compound  symmetry  system  functional  remark  result
wolframite-type GaTaO4  P2/c  -  r2SCAN meta-GGA  -  energy of formation -2.69 eV/atom
Mn4Co8Ga3Ge  R-3m  -  r2SCAN meta-GGA  the magnetic order is undecided  net moment 1.13 μB/atom
CuV5O12  C2  -  HSE06 hybrid DFT  the magnetic order is undecided  largest atomic moment 1.51 μB; magnetisation 0.00 T; lead of parallel spins over the best other order -1 meV per magnetic atom
Y10NiAl3  P63/mmc  (21-30)-oriented surface  r2SCAN meta-GGA  -  surface energy 1.15 J/m2
TiAl3-type VPt3  -  -  r2SCAN meta-GGA  -  shear modulus 119 GPa; Young's modulus 309 GPa
Sr2CdAs2  Cmc21  -  DFT (PBEsol)  -  net moment 0.00 μB/atom
Sr2FeN2  C2/m  -  r2SCAN meta-GGA  -  computed band gap 0.73 eV
NaInTe2  I4/mcm  -  r2SCAN+rVV10  -  computed least direct gap 1.12 eV